compound & space group & case & method & remark & result \\
\hline
AgCu2GaS4 & I-42m & - & HSE06 & - & density of states N(E) averaged over approximately EF ± 0.4 eV 0.509 states/eV per atom \\
HfZrSn & P4/nmm, no. 129 & Ge-for-Sn substitution (Ge_Sn), sublattice concentration 1/8 & PBEsol & - & density of states N(E) averaged over approximately EF ± 0.4 eV 0.769 states/eV per atom \\
Ti₅B₃Si₂ & C2/m, no. 12 & - & PBEsol & - & density of states N(E) averaged over approximately EF ± 0.4 eV 0.519 states/eV per atom \\
SrCaRu2Ge2 & P4mm & - & optB88-vdW & - & density of states N(E) averaged over approximately EF ± 0.4 eV 0.430 states/eV per atom \\
Zr₃O & P6₃22, no. 182 & Se-for-O substitution (Se_O), sublattice concentration 1/6 & HSE06 & - & density of states N(E) averaged over approximately EF ± 0.4 eV 0.462 states/eV per atom \\
Fe₇NiB₄ & Amm2, no. 38 & neutral Fe vacancy (V_Fe) (site 1 of 5), 36 atoms per supercell & r2SCAN+rVV10 & - & density of states N(E) averaged over approximately EF ± 0.4 eV 0.439 states/eV per atom; degree of spin polarisation around EF -40.12 %; cell spin magnetic moment 47.51 Bohr magnetons; maximum atom-resolved spin moment 2.709 Bohr magnetons \\
La₂RhPt₃Si₄ & P-4m2, no. 115 & - & HSE06 & doubtful: the average over energy may be far from the value at the Fermi level itself, and can even change the other way & density of states N(E) averaged over approximately EF ± 0.4 eV 0.382 states/eV per atom \\
Ba₃BiO & R-3m, no. 166 & - & r2SCAN & - & density of states N(E) averaged over approximately EF ± 0.4 eV 0.519 states/eV per atom \\
Sc₃RuRh₂Ga₃ & P-62m, no. 189 & - & HSE03 & - & density of states N(E) averaged over approximately EF ± 0.4 eV 0.611 states/eV per atom \\
Si₃CGe₂ & Imm2, no. 44 & neutral C vacancy (V_C), 30 atoms per supercell & GFN1-xTB (tight binding) & - & density of states N(E) averaged over approximately EF ± 0.4 eV 0.160 states/eV per atom \\
Ba4Zn4N & I4/mmm & K substituting for Ba, 1 in 16 & r2SCAN & - & density of states N(E) averaged over approximately EF ± 0.4 eV 0.685 states/eV per atom \\
MoAl5 & P6322 & Sn substituting for Mo, 1 in 8 & HSE06 & - & density of states N(E) averaged over approximately EF ± 0.4 eV 0.260 states/eV per atom \\
NiAs-type SnCu & P63/mmc & Ga substituting for Sn, 1 in 16 & HSE06 & - & density of states N(E) averaged over approximately EF ± 0.4 eV 0.248 states/eV per atom \\
SrCa₄Ag₂ & P2₁/m, no. 11 & - & PBEsol & - & density of states N(E) averaged over approximately EF ± 0.4 eV 0.862 states/eV per atom \\
CaZnIn₅ & P4/mmm, no. 123 & - & PBEsol & - & density of states N(E) averaged over approximately EF ± 0.4 eV 0.417 states/eV per atom \\
TiMo & Pm-3m, no. 221 & - & r2SCAN & - & density of states N(E) averaged over approximately EF ± 0.4 eV 1.498 states/eV per atom; ΔE_mix vs. Im-3m Mo and Im-3m Ti -79.17 meV/atom \\
Sc₂PdCu₂ & P4/mbm, no. 127 & - & HSE06 & - & density of states N(E) averaged over approximately EF ± 0.4 eV 0.602 states/eV per atom \\
Sc2Au3In & P-3m1 & neutral Sc-on-In antisite, 36-atom cell & PBEsol & - & density of states N(E) averaged over approximately EF ± 0.4 eV 0.540 states/eV per atom \\
ScZr₂Al & P4/mmm, no. 123 & Hf-for-Zr substitution (Hf_Zr), sublattice concentration 1/16 & r2SCAN & - & density of states N(E) averaged over approximately EF ± 0.4 eV 0.913 states/eV per atom \\
Y₂NbIr₄Si₃ & P-4m2, no. 115 & Ga-for-Si substitution (Ga_Si) (5-fold site), sublattice concentration 1/12 & HSE06 & - & density of states N(E) averaged over approximately EF ± 0.4 eV 0.410 states/eV per atom \\
Y₂Sc₄Sn₃O₂ & I4/mmm, no. 139 & As-for-Sn substitution (As_Sn) (8-fold site), sublattice concentration 1/9 & r2SCAN+SOC & - & density of states N(E) averaged over approximately EF ± 0.4 eV 0.520 states/eV per atom \\
HfAlC₂ & P4/mmm, no. 123 & neutral C vacancy (V_C) (next to 4 Al and 2 Hf), 32 atoms per supercell & r2SCAN+SOC & - & density of states N(E) averaged over approximately EF ± 0.4 eV 0.346 states/eV per atom \\
In₃Te₄ & R-3m, no. 166 & Pb-for-In substitution (Pb_In) (site 1 of 2), sublattice concentration 1/12 & TM & - & density of states N(E) averaged over approximately EF ± 0.4 eV 0.228 states/eV per atom \\
Ti₃TaAl₂C₂ & P3m1, no. 156 & - & LDA & - & density of states N(E) averaged over approximately EF ± 0.4 eV 0.374 states/eV per atom \\